1. monoclinic AuGa$_{3}$In (space group P2$_{1}$/m, No. 11): DFT (r2SCAN) spectral reflectance R(λ) at 450 nm 80 %, spectral reflectance R(λ) at 550 nm 81 %, spectral reflectance R(λ) at 633 nm 81 %, spectral reflectance R(λ) at 650 nm 81 %